Simulation summary

rev-vdW-DF2 predicts that surface-bound SiBr2N(CH3)2 on silicon-terminated Mo3Si(110) has a d_max(Si-Br) within the adsorbate of 2.39 angstrom.